Relaxed structures from a DFT study of Ge on Al's site next to Ti on Al's site in AlN (P63mc)

They can include metastable forms and reference structures, such as a clean host or a free molecule. Learned potentials proposed many of the starting structures, and made any amorphous part.

A periodic cell (Al148GeN150Ti, charge +2), relaxed in HSE06:
300
Lattice="15.5237 0 0 -7.7618 13.4439 0 0 0 14.9044" pbc="T T T"
N -0.001 1.79 1.9
N 3.104 1.789 1.898
N 6.209 1.792 1.895
N 9.314 1.793 1.895
N 12.419 1.791 1.895
N -1.553 4.477 1.904
N 1.554 4.473 1.896
N 4.658 4.48 1.9
N 7.762 4.481 1.896
N 10.866 4.481 1.897
N -3.11 7.173 1.899
N 0.003 7.17 1.934
N 3.112 7.172 1.9
N 6.211 7.171 1.895
N 9.313 7.171 1.895
N -4.66 9.86 1.896
N -1.558 9.863 1.898
N 1.556 9.862 1.899
N 4.657 9.859 1.897
N 7.761 9.859 1.895
N -6.211 12.547 1.896
N -3.107 12.548 1.895
N -0.001 12.548 1.896
N 3.105 12.548 1.895
N 6.209 12.547 1.896
Al -0.001 3.576 2.439
Al 3.114 3.576 2.438
Al -1.574 6.268 2.436
Al 1.574 6.263 2.41
Al -0.002 8.989 2.435
Al 1.553 0.888 2.475
Al 4.662 0.893 2.474
Al 7.763 0.898 2.478
Al 10.864 0.896 2.477
Al 13.966 0.891 2.475
Al 6.216 3.581 2.475
Al 9.312 3.583 2.478
Al 12.408 3.577 2.474
Al 4.671 6.274 2.473
Al 7.763 6.273 2.477
Al 10.855 6.272 2.476
Al -3.114 8.969 2.476
Al 3.111 8.97 2.473
Al 6.212 8.964 2.478
Al 9.31 8.963 2.479
Al 7.76 11.649 2.478
Al -4.66 11.652 2.478
Al -1.555 11.661 2.475
Al 1.554 11.662 2.476
Al 4.657 11.653 2.478
N 1.553 0.897 4.379
N 4.657 0.903 4.376
N 7.761 0.898 4.378
N 10.865 0.898 4.377
N 13.971 0.903 4.378
N 0.02 3.595 4.38
N 3.094 3.585 4.378
N 6.205 3.582 4.377
N 9.314 3.583 4.378
N 12.421 3.58 4.377
N 1.592 6.221 4.372
N -1.576 6.264 4.376
N 4.666 6.269 4.377
N 7.761 6.27 4.377
N 10.86 6.27 4.377
N -3.107 8.965 4.379
N -0.003 8.99 4.373
N 3.097 8.956 4.378
N 6.207 8.961 4.378
N 9.312 8.962 4.379
N -4.657 11.654 4.378
N -1.554 11.662 4.377
N 1.552 11.658 4.377
N 4.654 11.652 4.378
N 7.76 11.652 4.378
Ti -0.014 7.184 4.924
Al -0.001 1.754 4.974
Al 3.108 1.755 4.975
Al 6.214 1.791 4.968
Al 9.313 1.792 4.966
Al 12.412 1.784 4.968
Ge 1.567 4.439 4.979
Al -1.583 4.456 4.983
Al 4.688 4.491 4.975
Al 7.765 4.48 4.965
Al 10.858 4.478 4.967
Al -3.156 7.188 4.976
Al 3.166 7.189 4.979
Al 6.224 7.174 4.967
Al 9.305 7.171 4.966
Al -4.67 9.865 4.966
Al -1.59 9.895 4.975
Al 1.582 9.894 4.977
Al 4.665 9.865 4.965
Al 7.76 9.86 4.965
Al -6.212 12.539 4.966
Al 6.208 12.544 4.965
Al -3.109 12.553 4.966
Al 0 12.556 4.968
Al 3.108 12.555 4.967
N 1.553 4.478 6.847
N -0.001 7.169 6.835
N 0.001 1.796 6.862
N 3.102 1.795 6.863
N 6.207 1.793 6.864
N 9.314 1.793 6.863
N 12.42 1.793 6.864
N -1.548 4.481 6.862
N 4.652 4.481 6.863
N 7.76 4.481 6.862
N 10.869 4.482 6.862
N -3.106 7.171 6.862
N 3.104 7.167 6.861
N 6.207 7.169 6.863
N 9.313 7.17 6.862
N -4.658 9.859 6.862
N -1.555 9.86 6.862
N 1.552 9.858 6.863
N 4.654 9.857 6.861
N 7.76 9.859 6.862
N -6.211 12.55 6.862
N -3.107 12.549 6.862
N -0.001 12.547 6.864
N 3.105 12.548 6.863
N 6.209 12.549 6.861
Al 1.552 0.888 7.461
Al 4.662 0.893 7.457
Al 7.763 0.898 7.453
Al 10.864 0.896 7.454
Al 13.965 0.89 7.456
Al -0.024 3.564 7.478
Al 3.136 3.564 7.476
Al 6.217 3.582 7.456
Al 9.312 3.583 7.452
Al 12.406 3.577 7.46
Al -1.586 6.262 7.471
Al 1.578 6.286 7.477
Al 4.669 6.274 7.463
Al 7.762 6.273 7.453
Al 10.855 6.272 7.458
Al -3.114 8.968 7.461
Al -0.003 9.002 7.467
Al 3.111 8.971 7.462
Al 6.211 8.964 7.453
Al 9.311 8.963 7.453
Al 7.76 11.65 7.452
Al -4.66 11.652 7.454
Al -1.555 11.662 7.457
Al 1.554 11.662 7.458
Al 4.657 11.653 7.452
N 4.654 0.898 9.35
N 7.761 0.896 9.348
N 10.867 0.897 9.348
N 13.973 0.899 9.349
N 6.206 3.586 9.349
N 9.314 3.586 9.347
N -1.549 6.275 9.349
N 1.547 6.269 9.346
N 7.761 6.274 9.348
N -0.001 8.956 9.348
N 6.207 8.962 9.348
N 9.314 8.962 9.348
N -1.553 11.65 9.35
N -4.658 11.652 9.348
N 4.656 11.651 9.347
N 7.761 11.652 9.347
N 1.551 0.898 9.351
N 0.004 3.589 9.353
N 3.098 3.589 9.353
N 12.423 3.587 9.351
N 4.653 6.273 9.352
N 10.868 6.274 9.35
N -3.104 8.962 9.352
N 3.102 8.959 9.352
N 1.551 11.649 9.35
Al -0.001 1.786 9.946
Al 3.104 1.787 9.945
Al 6.21 1.792 9.938
Al 9.314 1.793 9.937
Al 12.417 1.791 9.94
Al 4.661 4.482 9.946
Al 7.762 4.482 9.937
Al 10.864 4.481 9.94
Al -3.111 7.173 9.946
Al 3.109 7.172 9.949
Al 6.212 7.172 9.939
Al 9.312 7.171 9.938
Al -4.661 9.86 9.938
Al -1.557 9.861 9.944
Al 1.554 9.862 9.945
Al 4.659 9.861 9.939
Al 7.761 9.859 9.936
Al -6.211 12.544 9.938
Al -3.107 12.547 9.939
Al -0.001 12.55 9.939
Al 3.105 12.548 9.938
Al 6.209 12.546 9.937
Al -1.556 4.481 9.95
Al 1.552 4.479 9.962
Al -0.004 7.172 9.954
N -0.001 1.794 11.838
N 3.104 1.794 11.838
N 6.209 1.793 11.834
N 9.314 1.793 11.832
N 12.419 1.793 11.835
N -1.551 4.483 11.843
N 4.656 4.481 11.838
N 7.761 4.481 11.833
N 10.867 4.481 11.835
N -3.103 7.169 11.84
N 0 7.169 11.846
N 3.101 7.168 11.842
N 6.208 7.17 11.834
N 9.314 7.17 11.833
N -4.657 9.859 11.834
N -1.551 9.857 11.839
N 1.55 9.857 11.839
N 4.656 9.858 11.834
N 7.761 9.859 11.832
N -6.21 12.548 11.834
N -3.106 12.547 11.834
N -0.001 12.547 11.834
N 3.104 12.547 11.833
N 6.209 12.548 11.833
N 1.552 4.483 11.85
Al 1.552 0.893 12.422
Al 4.659 0.895 12.42
Al 7.762 0.897 12.418
Al 10.865 0.896 12.418
Al 13.968 0.894 12.421
Al -0.003 3.581 12.428
Al 3.109 3.582 12.426
Al 6.213 3.583 12.42
Al 9.313 3.584 12.419
Al 12.414 3.583 12.422
Al -1.555 6.274 12.431
Al 1.553 6.276 12.434
Al 4.661 6.274 12.422
Al 7.762 6.273 12.419
Al 10.863 6.273 12.42
Al -3.108 8.965 12.421
Al -0.001 8.966 12.429
Al 3.106 8.966 12.422
Al 6.21 8.963 12.419
Al 9.312 8.963 12.419
Al -4.658 11.651 12.419
Al -1.553 11.654 12.42
Al 1.552 11.655 12.419
Al 4.657 11.652 12.419
Al 7.761 11.65 12.419
N 1.552 0.895 14.32
N 4.658 0.896 14.318
N 7.762 0.896 14.316
N 10.866 0.896 14.316
N 13.97 0.895 14.319
N -0.002 3.583 14.328
N 3.107 3.583 14.326
N 6.21 3.584 14.318
N 9.314 3.585 14.317
N 12.417 3.584 14.321
N -1.552 6.275 14.337
N 1.552 6.275 14.34
N 4.659 6.273 14.321
N 7.762 6.273 14.317
N 10.865 6.273 14.319
N -3.107 8.964 14.32
N -0.001 8.962 14.334
N 3.105 8.964 14.321
N 6.209 8.963 14.317
N 9.313 8.963 14.317
N -4.658 11.652 14.317
N -1.553 11.653 14.318
N 1.552 11.653 14.318
N 4.656 11.651 14.317
N 7.761 11.651 14.317
Al -0.002 1.783 14.899
Al 3.107 1.784 14.897
Al 6.212 1.791 14.899
Al 9.314 1.792 14.9
Al 12.416 1.789 14.899
Al -1.559 4.475 14.897
Al 1.554 4.473 14.888
Al 4.665 4.481 14.898
Al 7.764 4.481 14.9
Al 10.862 4.48 14.9
Al -3.116 7.174 14.897
Al -0.002 7.174 14.903
Al 3.116 7.176 14.896
Al 6.215 7.172 14.899
Al 9.311 7.171 14.899
Al -4.663 9.861 14.9
Al -1.561 9.866 14.897
Al 1.558 9.867 14.897
Al 4.661 9.862 14.9
Al 7.761 9.859 14.9
Al -6.211 12.543 14.9
Al -3.107 12.547 14.899
Al 3.106 12.55 14.899
Al 6.209 12.545 14.9
Al 0 12.551 14.899

A periodic cell (Al148GeN150Ti, charge +1, net moment 1 μB), relaxed in HSE06:
300
Lattice="15.5237 0 0 -7.7618 13.4439 0 0 0 14.9044" pbc="T T T"
Al -0.001 1.793 -0.001
Al 3.103 1.792 0.001
Al 6.209 1.789 0.005
Al 9.313 1.789 0.005
Al 12.42 1.792 0.001
Al -1.552 4.482 0
Al 1.55 4.482 0
Al 4.652 4.482 0.004
Al 7.761 4.485 0.024
Al 10.87 4.482 0.004
Al -3.101 7.173 0
Al 3.1 7.173 0
Al 6.208 7.17 0.012
Al 9.314 7.17 0.012
Al -4.655 9.861 -0.001
Al -1.552 9.86 -0.001
Al 1.55 9.86 -0.001
Al 4.653 9.861 -0.001
Al 7.761 9.862 0
Al -6.21 12.548 -0.001
Al -3.105 12.547 -0.001
Al -0.001 12.546 0.001
Al 3.103 12.547 -0.001
Al 6.209 12.548 -0.001
N -0.001 1.793 1.896
N 3.104 1.793 1.897
N 6.209 1.792 1.898
N 9.313 1.792 1.898
N 12.418 1.793 1.897
N -1.553 4.481 1.896
N 1.551 4.481 1.896
N 4.654 4.479 1.897
N 7.761 4.487 1.921
N 10.868 4.479 1.897
N -3.102 7.172 1.895
N -0.001 7.171 1.894
N 3.101 7.172 1.895
N 6.212 7.168 1.915
N 9.31 7.168 1.915
N -4.655 9.861 1.894
N -1.552 9.86 1.896
N 1.551 9.86 1.896
N 4.653 9.861 1.894
N 7.761 9.862 1.895
N -6.21 12.548 1.896
N -3.104 12.549 1.895
N -0.001 12.549 1.898
N 3.103 12.549 1.895
N 6.209 12.548 1.896
Al 1.551 0.896 2.482
Al 4.654 0.895 2.482
Al 7.761 0.895 2.485
Al 10.868 0.895 2.482
Al 13.972 0.896 2.482
Al -0.001 3.584 2.482
Al 3.1 3.583 2.484
Al 6.201 3.581 2.484
Al 9.321 3.581 2.485
Al 12.422 3.583 2.484
Al -1.55 6.274 2.481
Al 1.549 6.274 2.481
Al 4.646 6.271 2.477
Al 7.761 6.278 2.515
Al 10.876 6.271 2.477
Al -3.103 8.964 2.482
Al -0.001 8.963 2.482
Al 3.102 8.964 2.482
Al 6.207 8.973 2.477
Al 9.316 8.973 2.477
Al -4.657 11.654 2.48
Al -1.553 11.652 2.483
Al 1.552 11.652 2.483
Al 4.655 11.654 2.48
Al 7.761 11.655 2.482
N 1.551 0.896 4.38
N 4.653 0.895 4.38
N 7.761 0.897 4.384
N 10.869 0.895 4.38
N 13.972 0.896 4.38
N -0.001 3.583 4.38
N 3.1 3.583 4.383
N 6.197 3.579 4.378
N 9.325 3.579 4.378
N 12.422 3.583 4.383
N -1.548 6.272 4.378
N 1.547 6.272 4.378
N 4.639 6.269 4.372
N 10.883 6.269 4.372
N -3.104 8.963 4.381
N -0.001 8.963 4.38
N 3.102 8.963 4.381
N 6.204 8.978 4.372
N 9.318 8.978 4.372
N -4.657 11.656 4.378
N -1.553 11.653 4.381
N 1.552 11.653 4.381
N 4.655 11.656 4.378
N 7.761 11.653 4.381
N 7.761 6.281 4.453
Al 6.165 7.194 4.936
Al 9.357 7.194 4.936
Al -0.001 1.792 4.965
Al 3.101 1.79 4.965
Al 6.203 1.784 4.964
Al 9.319 1.784 4.964
Al 12.421 1.79 4.965
Al 7.761 4.445 4.95
Al -1.55 4.481 4.965
Al 1.548 4.481 4.965
Al 4.648 4.48 4.963
Al 10.874 4.48 4.963
Al -3.092 7.172 4.965
Al -0.001 7.171 4.965
Al 3.09 7.172 4.965
Al -4.65 9.869 4.964
Al -1.551 9.86 4.966
Al 1.549 9.86 4.966
Al 4.649 9.869 4.964
Al 7.761 9.863 4.961
Al -6.21 12.549 4.965
Al -3.105 12.548 4.965
Al -0.001 12.546 4.966
Al 3.104 12.548 4.965
Al 6.208 12.549 4.965
N 7.761 4.373 6.834
N 6.086 7.224 6.832
N 9.436 7.225 6.833
N -0.001 1.791 6.864
N 3.101 1.79 6.865
N 6.198 1.775 6.867
N 9.324 1.775 6.867
N 12.421 1.79 6.865
N -1.551 4.48 6.866
N 1.55 4.48 6.866
N 4.654 4.479 6.87
N 10.868 4.479 6.87
N -3.076 7.173 6.864
N -0.001 7.172 6.863
N 3.074 7.173 6.864
N -4.642 9.879 6.863
N -1.549 9.862 6.864
N 1.548 9.862 6.864
N 4.64 9.879 6.863
N 7.761 9.851 6.865
N -6.211 12.547 6.864
N -3.104 12.549 6.864
N -0.001 12.547 6.865
N 3.102 12.549 6.864
N 6.209 12.547 6.864
Ti 7.762 6.343 7.286
Al 1.548 0.894 7.449
Al 4.648 0.889 7.449
Al 7.761 0.89 7.445
Al 10.874 0.889 7.449
Al 13.974 0.894 7.449
Al -0.001 3.581 7.449
Al 3.096 3.579 7.447
Al 6.201 3.56 7.42
Al 9.321 3.561 7.42
Al 12.426 3.579 7.447
Al -3.097 8.967 7.448
Al -0.001 8.964 7.449
Al 3.095 8.967 7.448
Al -1.553 11.652 7.449
Al 1.551 11.652 7.449
Al 7.761 11.653 7.449
Al -1.539 6.272 7.452
Al 1.538 6.272 7.452
Al 4.603 6.273 7.455
Al 10.919 6.273 7.455
Al 6.183 8.998 7.451
Al 9.339 8.998 7.452
Al -4.653 11.662 7.451
Al 4.652 11.662 7.451
N 1.552 0.896 9.348
N 4.658 0.903 9.35
N 7.761 0.9 9.349
N 10.865 0.903 9.35
N 13.971 0.896 9.348
N -0.001 3.583 9.348
N 3.11 3.583 9.348
N 12.412 3.583 9.348
N -3.106 8.963 9.348
N -0.001 8.963 9.348
N 3.104 8.963 9.348
N 6.209 8.962 9.348
N 9.313 8.962 9.348
N 7.761 11.65 9.348
N -4.658 11.654 9.35
N -1.554 11.654 9.348
N 1.552 11.654 9.348
N 4.656 11.654 9.35
N 6.226 3.595 9.354
N 9.296 3.595 9.354
N -1.551 6.272 9.351
N 1.55 6.272 9.351
N 4.652 6.274 9.353
N 7.761 6.259 9.389
N 10.871 6.274 9.353
Al -0.001 1.791 9.935
Al 3.1 1.79 9.938
Al 6.209 1.767 9.945
Al 9.313 1.767 9.945
Al 12.423 1.79 9.938
Al -1.55 4.48 9.935
Al 1.548 4.48 9.935
Al 4.634 4.494 9.946
Ge 7.761 4.487 9.939
Al 10.889 4.494 9.946
Al -3.095 7.176 9.94
Al -0.001 7.172 9.937
Al 3.093 7.176 9.94
Al 6.186 7.185 9.947
Al 9.336 7.185 9.947
Al -4.653 9.864 9.938
Al -1.552 9.86 9.934
Al 1.55 9.86 9.934
Al 4.651 9.864 9.938
Al 7.761 9.862 9.938
Al -6.211 12.548 9.936
Al -3.106 12.547 9.936
Al -0.001 12.542 9.934
Al 3.104 12.547 9.936
Al 6.21 12.548 9.936
N -0.001 1.792 11.832
N 3.105 1.793 11.833
N 6.21 1.795 11.834
N 9.312 1.795 11.834
N 12.418 1.793 11.833
N -1.554 4.481 11.831
N 1.553 4.481 11.831
N 4.66 4.482 11.836
N 7.761 4.476 11.823
N 10.862 4.482 11.836
N -3.105 7.17 11.836
N -0.001 7.171 11.833
N 3.104 7.17 11.836
N 6.206 7.169 11.838
N 9.316 7.169 11.838
N -4.658 9.859 11.834
N -1.553 9.86 11.831
N 1.551 9.86 11.831
N 4.656 9.859 11.834
N 7.761 9.856 11.835
N -6.21 12.548 11.832
N -3.105 12.549 11.832
N 3.103 12.549 11.832
N 6.209 12.548 11.832
N -0.001 12.55 11.831
Al 1.55 0.896 12.42
Al 4.652 0.893 12.423
Al 7.761 0.891 12.427
Al 10.871 0.893 12.423
Al 13.972 0.896 12.42
Al -0.001 3.584 12.42
Al 3.098 3.583 12.423
Al 6.188 3.572 12.44
Al 9.335 3.572 12.44
Al 12.424 3.583 12.423
Al -1.551 6.274 12.421
Al 1.549 6.274 12.421
Al 4.651 6.278 12.431
Al 7.761 6.3 12.433
Al 10.871 6.278 12.431
Al -3.103 8.965 12.421
Al -0.001 8.964 12.419
Al 3.101 8.965 12.421
Al 6.206 8.968 12.427
Al 9.316 8.968 12.427
Al -4.658 11.653 12.42
Al -1.553 11.651 12.42
Al 1.551 11.651 12.42
Al 4.657 11.653 12.42
Al 7.761 11.653 12.42
N 1.552 0.897 14.316
N 4.658 0.899 14.317
N 7.761 0.897 14.319
N 10.864 0.899 14.317
N 13.97 0.897 14.316
N -0.001 3.585 14.316
N 3.105 3.585 14.317
N 6.215 3.589 14.323
N 9.307 3.589 14.323
N 12.417 3.585 14.317
N -1.553 6.273 14.316
N 1.552 6.273 14.316
N 4.658 6.274 14.325
N 7.761 6.269 14.32
N 10.864 6.274 14.325
N -3.105 8.964 14.316
N -0.001 8.964 14.316
N 3.103 8.964 14.316
N 6.209 8.96 14.323
N 9.313 8.96 14.323
N -4.658 11.652 14.316
N -1.553 11.653 14.316
N 1.551 11.653 14.316
N 4.656 11.652 14.316
N 7.761 11.652 14.316
Al -0.001 7.171 14.902

A periodic cell (Al148GeN150Ti, charge -1, net moment 1 μB), relaxed in HSE06:
300
Lattice="15.5237 0 0 -7.7618 13.4439 0 0 0 14.9044" pbc="T T T"
Al -0.011 1.787 0.01
Al 3.101 1.791 0.004
Al 9.315 1.767 0.015
Al 12.404 1.772 0.01
Al -1.561 4.472 0.002
Al 1.549 4.48 0.004
Al 4.656 4.481 0.004
Al 7.762 4.475 0.001
Al 10.863 4.472 0.007
Al -3.109 7.166 0.002
Al -0.01 7.161 -0.001
Al 6.204 7.174 0.001
Al 9.311 7.169 0.006
Al -4.663 9.858 0.002
Al 4.635 9.873 0.015
Al 7.752 9.861 0.007
Al -6.222 12.546 0.002
Al -3.118 12.544 -0.001
Al 6.184 12.546 0.01
Ge 2.949 12.458 0.069
N 1.56 9.774 1.836
N -0.07 12.598 1.836
N -0.004 1.791 1.909
N 3.105 1.795 1.9
N 6.208 1.808 1.896
N 9.335 1.793 1.918
N 12.433 1.824 1.904
N -1.545 4.49 1.898
N 1.554 4.481 1.9
N 4.658 4.482 1.9
N 7.762 4.484 1.898
N 10.868 4.486 1.907
N -3.105 7.172 1.9
N -0.004 7.162 1.894
N 3.117 7.161 1.896
N 6.212 7.169 1.898
N 9.315 7.171 1.903
N -4.656 9.859 1.9
N -1.549 9.861 1.888
N 4.667 9.878 1.918
N 7.766 9.859 1.907
N -3.114 12.549 1.894
N 6.243 12.544 1.904
N -6.199 12.55 1.898
Ti 1.757 11.77 2.292
Al 1.553 0.897 2.488
Al 4.662 0.897 2.48
Al 7.76 0.903 2.488
Al 13.961 0.891 2.507
Al 0.001 3.586 2.488
Al 3.106 3.586 2.486
Al 6.209 3.59 2.488
Al 9.311 3.593 2.497
Al 12.433 3.607 2.496
Al -1.549 6.279 2.486
Al 1.555 6.278 2.48
Al 4.661 6.272 2.488
Al 7.763 6.275 2.487
Al 10.868 6.278 2.491
Al -3.097 8.967 2.482
Al 0.011 8.965 2.479
Al 3.11 8.958 2.488
Al 6.215 8.956 2.497
Al 9.318 8.963 2.491
Al -4.651 11.652 2.486
Al -1.545 11.66 2.479
Al 7.788 11.653 2.496
Al 10.911 1.019 2.655
Al 4.785 11.629 2.655
N 3.334 12.68 2.774
N 1.559 0.899 4.387
N 4.658 0.901 4.379
N 7.763 0.912 4.388
N 13.976 0.899 4.408
N 0.005 3.59 4.387
N 3.107 3.587 4.384
N 6.209 3.592 4.386
N 9.302 3.62 4.392
N 12.441 3.62 4.393
N -1.546 6.284 4.383
N 1.557 6.273 4.379
N 4.663 6.271 4.386
N 7.767 6.277 4.384
N 10.871 6.281 4.388
N 6.233 8.936 4.392
N -3.099 8.967 4.38
N 0.004 8.956 4.377
N 3.119 8.957 4.388
N 9.323 8.963 4.388
N -4.646 11.653 4.383
N -1.556 11.659 4.377
N 7.803 11.654 4.393
N 10.872 1.071 4.544
N 1.519 11.632 4.473
N 4.81 11.569 4.544
Al 3.147 12.573 4.759
Al 0.008 1.798 4.977
Al 3.109 1.795 4.97
Al 6.21 1.796 4.968
Al 9.289 1.84 5.024
Al 12.453 1.844 5.035
Al -1.538 4.5 4.978
Al 1.557 4.484 4.97
Al 4.658 4.482 4.973
Al 7.757 4.494 4.977
Al 10.871 4.487 4.976
Al -3.098 7.176 4.969
Al 0.007 7.177 4.965
Al 3.107 7.169 4.968
Al 6.218 7.16 4.977
Al 9.318 7.173 4.973
Al 4.685 9.814 5.024
Al -4.649 9.862 4.969
Al -1.539 9.867 4.956
Al 1.558 9.872 4.967
Al 7.768 9.86 4.976
Al 0.014 12.547 4.967
Al -6.186 12.551 4.978
Al -3.096 12.551 4.965
Al 6.27 12.552 5.036
N 3.128 12.561 6.814
N 0.014 1.801 6.876
N 3.106 1.796 6.869
N 6.2 1.802 6.866
N 9.29 1.818 6.908
N 12.455 1.82 6.917
N -1.544 4.491 6.876
N 1.556 4.482 6.869
N 4.657 4.482 6.871
N 7.759 4.49 6.876
N 10.87 4.487 6.876
N -3.103 7.172 6.868
N 0.002 7.166 6.863
N 3.108 7.157 6.866
N 6.215 7.164 6.876
N 9.316 7.171 6.873
N 1.558 9.837 6.875
N 4.666 9.826 6.908
N -4.654 9.86 6.868
N -1.552 9.859 6.856
N 7.768 9.859 6.876
N -6.197 12.551 6.876
N -3.107 12.552 6.863
N -0.016 12.564 6.875
N 6.251 12.566 6.917
Al 10.872 0.893 7.4
Al -3.101 8.965 7.448
Al 0.002 8.963 7.439
Al -1.552 11.653 7.439
Al 1.576 11.665 7.371
Al 4.657 11.658 7.4
Al 1.558 0.899 7.46
Al 4.657 0.898 7.451
Al 7.75 0.903 7.455
Al 13.99 0.908 7.482
Al 0.005 3.59 7.46
Al 3.106 3.586 7.456
Al 6.209 3.588 7.457
Al 9.312 3.599 7.471
Al 12.426 3.602 7.475
Al -1.548 6.28 7.455
Al 1.554 6.273 7.451
Al 4.659 6.272 7.457
Al 7.764 6.276 7.464
Al 10.869 6.278 7.457
Al 3.105 8.95 7.455
Al 6.22 8.955 7.471
Al 9.319 8.964 7.457
Al 7.78 11.649 7.475
Al -4.65 11.652 7.455
N 4.653 0.898 9.349
N 7.75 0.907 9.345
N 10.866 0.903 9.322
N 1.551 6.27 9.349
N 3.108 8.948 9.345
N -3.111 8.96 9.346
N -0.014 8.952 9.334
N -1.568 11.645 9.334
N 1.547 11.648 9.305
N 4.662 11.648 9.322
N 1.553 0.897 9.359
N 13.98 0.901 9.372
N 0 3.586 9.359
N 3.104 3.585 9.355
N 6.208 3.589 9.355
N 9.313 3.598 9.363
N 12.418 3.596 9.368
N -1.556 6.272 9.353
N 4.659 6.271 9.355
N 7.762 6.274 9.362
N 10.865 6.276 9.356
N 6.22 8.956 9.363
N 9.315 8.961 9.356
N -4.66 11.65 9.353
N 7.771 11.645 9.368
Al 3.104 1.792 9.941
Al 6.204 1.794 9.936
Al 9.315 1.792 9.912
Al 12.413 1.791 9.924
Al -1.552 4.482 9.946
Al 1.551 4.481 9.941
Al 4.656 4.481 9.941
Al 7.76 4.482 9.947
Al 10.865 4.486 9.948
Al -3.106 7.17 9.938
Al -0.002 7.168 9.931
Al 3.104 7.165 9.936
Al 6.209 7.169 9.947
Al 9.314 7.171 9.944
Al -4.658 9.858 9.938
Al -1.557 9.857 9.922
Al 1.549 9.851 9.882
Al 4.657 9.861 9.912
Al 7.764 9.856 9.948
Al -6.209 12.548 9.946
Al -3.108 12.548 9.931
Al -0.009 12.549 9.882
Al 3.103 12.547 9.875
Al 6.205 12.544 9.924
Al 0.002 1.794 9.95
N -0.004 1.791 11.846
N 3.099 1.792 11.839
N 6.199 1.796 11.832
N 9.311 1.79 11.813
N 12.411 1.786 11.825
N -1.557 4.475 11.843
N 1.549 4.477 11.839
N 4.654 4.48 11.838
N 7.76 4.48 11.844
N 10.862 4.48 11.845
N -3.11 7.167 11.836
N -0.007 7.157 11.826
N 3.102 7.16 11.832
N 6.207 7.17 11.844
N 9.312 7.169 11.842
N 1.544 9.826 11.771
N -4.663 9.857 11.836
N -1.562 9.854 11.817
N 4.653 9.858 11.813
N 7.758 9.856 11.845
N -6.218 12.547 11.843
N -3.12 12.549 11.826
N 3.086 12.537 11.775
N 6.199 12.545 11.826
N -0.033 12.558 11.771
Al 1.514 11.63 12.291
Al 1.547 0.895 12.429
Al 4.653 0.894 12.42
Al 7.758 0.893 12.391
Al 10.856 0.874 12.381
Al 13.96 0.89 12.418
Al -0.004 3.582 12.429
Al 3.102 3.584 12.425
Al 6.206 3.583 12.424
Al 9.312 3.572 12.424
Al 12.411 3.573 12.422
Al -1.558 6.268 12.422
Al 1.548 6.272 12.42
Al 4.653 6.272 12.424
Al 7.759 6.273 12.427
Al 10.863 6.27 12.428
Al -3.109 8.961 12.419
Al -0.007 8.955 12.395
Al 3.1 8.962 12.391
Al 6.197 8.968 12.424
Al 9.309 8.962 12.428
Al -1.563 11.649 12.395
Al -4.665 11.65 12.422
Al 4.632 11.654 12.381
Al 7.747 11.652 12.422
N 1.418 11.574 14.134
N 1.546 0.896 14.325
N 4.652 0.895 14.318
N 7.76 0.901 14.291
N 10.857 0.861 14.28
N 13.96 0.89 14.322
N -0.004 3.58 14.325
N 3.102 3.584 14.322
N 6.207 3.585 14.319
N 9.315 3.567 14.326
N 12.409 3.568 14.321
N -1.563 6.262 14.318
N 1.549 6.271 14.318
N 4.655 6.272 14.319
N 7.759 6.273 14.324
N 10.861 6.267 14.325
N -0.026 8.936 14.288
N -3.116 8.957 14.316
N 3.107 8.959 14.291
N 6.194 8.972 14.326
N 9.306 8.962 14.325
N -4.673 11.649 14.318
N -1.589 11.643 14.288
N 4.621 11.661 14.28
N 7.741 11.652 14.321
Al 6.211 1.79 14.902
Al 3.103 7.173 14.902
Al 1.532 9.822 14.859
Al -1.558 9.856 14.892
Al -0.042 12.549 14.859
